Calculated properties

At the r²SCAN level, intermetallic Sr8In2Al (space group Immm) shows an Al quadrupolar coupling magnitude of 3.80 MHz and a maximum aluminum nuclear quadrupole resonance (NQR) frequency of 1.10 MHz. At the r²SCAN level, calcium hafnium sulfide (Ca2HfS4) (space group Cmmm) shows a Hf quadrupolar coupling magnitude of 496 MHz and a maximum hafnium nuclear quadrupole resonance (NQR) frequency of 98.1 MHz. According to r²SCAN+rVV10, CmI2Cl (space group C2/m) has a Cl quadrupolar coupling magnitude of 7.46 MHz and a maximum chlorine nuclear quadrupole resonance (NQR) frequency of 3.90 MHz. At the r²SCAN level, CaCuGaGe2 (space group I-4m2) shows a Cu quadrupolar coupling magnitude of 11.2 MHz, a maximum copper nuclear quadrupole resonance (NQR) frequency of 5.59 MHz, a Ga-site Vzz of -4.47 ×10²¹ V/m², a (Vxx − Vyy)/Vzz at the Ga site of 0.00, a Ga quadrupolar coupling magnitude of 18.5 MHz and a maximum gallium nuclear quadrupole resonance (NQR) frequency of 9.23 MHz. According to r²SCAN, Al2RhCoFe2Ti2 (space group P-4m2) has an Al quadrupolar coupling magnitude of 0.777 MHz and a maximum aluminum nuclear quadrupole resonance (NQR) frequency of 0.207 MHz. At the r²SCAN level, Ca2Ni3CuSb4 (space group P-4m2) shows a Cu quadrupolar coupling magnitude of 1.78 MHz and a maximum copper nuclear quadrupole resonance (NQR) frequency of 0.891 MHz. At the r²SCAN level, TiNbAlC (space group P63mc) shows a Nb quadrupolar coupling magnitude of 28.5 MHz, a maximum niobium nuclear quadrupole resonance (NQR) frequency of 4.75 MHz, an Al-site Vzz of -4.27 ×10²¹ V/m², a (Vxx − Vyy)/Vzz at the Al site of 0.00, an Al quadrupolar coupling magnitude of 15.1 MHz and a maximum aluminum nuclear quadrupole resonance (NQR) frequency of 4.54 MHz. According to r²SCAN+U, 8H hexagonal perovskite TaCrBa2O6 has a Ta quadrupolar coupling magnitude of 332 MHz and a maximum tantalum nuclear quadrupole resonance (NQR) frequency of 71.1 MHz. At the r²SCAN level, Sc2ZrRu3Si3 (space group Amm2) shows a Zr quadrupolar coupling magnitude of 5.97 MHz and a maximum zirconium nuclear quadrupole resonance (NQR) frequency of 1.59 MHz. At the r²SCAN level, sodium manganese chromium sulfide (Na3Mn2CrS6) (space group C2/m) shows a Cr quadrupolar coupling magnitude of 12.5 MHz and a maximum chromium nuclear quadrupole resonance (NQR) frequency of 6.49 MHz. According to r²SCAN+U, Al2Co3Si3O12 garnet has an O quadrupolar coupling magnitude of 3.12 MHz and a maximum oxygen nuclear quadrupole resonance (NQR) frequency of 0.926 MHz. At the r²SCAN level, Ba3CdRuO6 (space group R-3c) shows an O quadrupolar coupling magnitude of 3.20 MHz and a maximum oxygen nuclear quadrupole resonance (NQR) frequency of 0.862 MHz. According to r²SCAN, intermetallic CaLaZn4 (space group Immm) has a La quadrupolar coupling magnitude of 36.8 MHz, a maximum lanthanum nuclear quadrupole resonance (NQR) frequency of 7.84 MHz, a Zn-site Vzz of 8.13 ×10²¹ V/m², a (Vxx − Vyy)/Vzz at the Zn site of 0.04, a Zn quadrupolar coupling magnitude of 24.0 MHz and a maximum zinc nuclear quadrupole resonance (NQR) frequency of 7.19 MHz. According to r²SCAN+U, rubidium chromium tin oxide (RbCr2SnO8) (space group C2/m) has a Cr quadrupolar coupling magnitude of 17.3 MHz, a maximum chromium nuclear quadrupole resonance (NQR) frequency of 8.85 MHz, a Sn-site Vzz of 1.40 ×10²¹ V/m² and a (Vxx − Vyy)/Vzz at the Sn site of 0.93. According to r²SCAN, intermetallic ZrNb4Mo (space group C2/m) has a Mo quadrupolar coupling magnitude of 2.54 MHz and a maximum molybdenum nuclear quadrupole resonance (NQR) frequency of 0.739 MHz. According to r²SCAN, intermetallic Sc3RuIn3Sn2 (space group P-62m) has a Ru quadrupolar coupling magnitude of 44.3 MHz, a maximum ruthenium nuclear quadrupole resonance (NQR) frequency of 13.3 MHz, an In-site Vzz of -16.6 ×10²¹ V/m², a (Vxx − Vyy)/Vzz at the In site of 0.16, an In quadrupolar coupling magnitude of 310 MHz and a maximum indium nuclear quadrupole resonance (NQR) frequency of 51.5 MHz. According to r²SCAN, TaCrNi14 (space group P4/mmm) has a Cr quadrupolar coupling magnitude of 5.64 MHz and a maximum chromium nuclear quadrupole resonance (NQR) frequency of 2.82 MHz. According to r²SCAN+rVV10, strontium lanthanum copper telluride (SrLaCuTe3) (space group Pnma) has a La quadrupolar coupling magnitude of 6.81 MHz, a maximum lanthanum nuclear quadrupole resonance (NQR) frequency of 1.39 MHz, a Cu-site Vzz of -0.89 ×10²¹ V/m², a (Vxx − Vyy)/Vzz at the Cu site of 0.25, a Cu quadrupolar coupling magnitude of 4.71 MHz and a maximum copper nuclear quadrupole resonance (NQR) frequency of 2.38 MHz. At the r²SCAN level, intermetallic WFeRuIr (space group Pmmm) shows a Ru quadrupolar coupling magnitude of 53.7 MHz and a maximum ruthenium nuclear quadrupole resonance (NQR) frequency of 16.0 MHz. According to r²SCAN, titanium niobium silicide (TiNbSi) (space group P-62m) has a Nb quadrupolar coupling magnitude of 22.9 MHz and a maximum niobium nuclear quadrupole resonance (NQR) frequency of 3.60 MHz. At the r²SCAN+U level, Cr3Na3GeO8 (space group R-3m) shows a Cr quadrupolar coupling magnitude of 6.29 MHz, a maximum chromium nuclear quadrupole resonance (NQR) frequency of 3.30 MHz, a Ge-site Vzz of 2.55 ×10²¹ V/m², a (Vxx − Vyy)/Vzz at the Ge site of 0.04, a Ge quadrupolar coupling magnitude of 12.1 MHz and a maximum germanium nuclear quadrupole resonance (NQR) frequency of 2.02 MHz. At the r²SCAN+U+rVV10 level, Mn2K3Br5Cl2 (space group I4/mmm) shows a Cl quadrupolar coupling magnitude of 12.1 MHz and a maximum chlorine nuclear quadrupole resonance (NQR) frequency of 6.04 MHz. According to r²SCAN, intermetallic Sc4Ni2RuIn (space group R-3m) has a Ru quadrupolar coupling magnitude of 48.9 MHz, a maximum ruthenium nuclear quadrupole resonance (NQR) frequency of 14.7 MHz, an In-site Vzz of -1.58 ×10²¹ V/m², a (Vxx − Vyy)/Vzz at the In site of 0.00, an In quadrupolar coupling magnitude of 29.6 MHz and a maximum indium nuclear quadrupole resonance (NQR) frequency of 4.93 MHz. At the r²SCAN+U level, MgNiCoO4 (space group Imma) shows a Ni quadrupolar coupling magnitude of 31.2 MHz, a maximum nickel nuclear quadrupole resonance (NQR) frequency of 15.7 MHz, a Co-site Vzz of 2.51 ×10²¹ V/m², a (Vxx − Vyy)/Vzz at the Co site of 0.08, a Co quadrupolar coupling magnitude of 25.5 MHz and a maximum cobalt nuclear quadrupole resonance (NQR) frequency of 5.46 MHz. At the r²SCAN+rVV10 level, GaN2H6Cl3 (space group C2/m) shows a N quadrupolar coupling magnitude of 1.59 MHz and a maximum nitrogen nuclear quadrupole resonance (NQR) frequency of 1.24 MHz. According to r²SCAN, intermetallic Ba2MgZn4Sn3 (space group P-4m2) has a Mg quadrupolar coupling magnitude of 6.55 MHz and a maximum magnesium nuclear quadrupole resonance (NQR) frequency of 1.96 MHz. At the r²SCAN+rVV10 level, rubidium sodium zirconium bromide (RbNaZrBr6) (space group P-31c) shows a Na quadrupolar coupling magnitude of 0.352 MHz, a maximum sodium nuclear quadrupole resonance (NQR) frequency of 0.176 MHz, a Zr-site Vzz of -0.86 ×10²¹ V/m², a (Vxx − Vyy)/Vzz at the Zr site of 0.00, a Zr quadrupolar coupling magnitude of 3.68 MHz and a maximum zirconium nuclear quadrupole resonance (NQR) frequency of 1.10 MHz. According to r²SCAN, YCuZnGa2 (space group I-4m2) has a Ga quadrupolar coupling magnitude of 8.53 MHz and a maximum gallium nuclear quadrupole resonance (NQR) frequency of 4.33 MHz. At the r²SCAN level, intermetallic LaMgIn (space group Imma) shows a Mg quadrupolar coupling magnitude of 2.85 MHz, a maximum magnesium nuclear quadrupole resonance (NQR) frequency of 0.818 MHz, an In-site Vzz of 11.9 ×10²¹ V/m², a (Vxx − Vyy)/Vzz at the In site of 0.18, an In quadrupolar coupling magnitude of 223 MHz and a maximum indium nuclear quadrupole resonance (NQR) frequency of 37.0 MHz. At the r²SCAN level, intermetallic ScAuAl (space group P-62m) shows an Al quadrupolar coupling magnitude of 3.03 MHz and a maximum aluminum nuclear quadrupole resonance (NQR) frequency of 0.875 MHz. According to r²SCAN, intermetallic Sr3Pd6Sn2 (space group Im-3m) has a Pd quadrupolar coupling magnitude of 121 MHz, a maximum palladium nuclear quadrupole resonance (NQR) frequency of 32.7 MHz, a Sn-site Vzz of 8.68 ×10²¹ V/m² and a (Vxx − Vyy)/Vzz at the Sn site of 0.00. At the r²SCAN+rVV10 level, intermetallic Rb2CaEuBi2 (space group P-4m2) shows a Ca quadrupolar coupling magnitude of 1.37 MHz, a maximum calcium nuclear quadrupole resonance (NQR) frequency of 0.293 MHz, a Eu-site Vzz of 4.95 ×10²¹ V/m², a (Vxx − Vyy)/Vzz at the Eu site of 0.00, a Eu quadrupolar coupling magnitude of 108 MHz and a maximum europium nuclear quadrupole resonance (NQR) frequency of 32.4 MHz.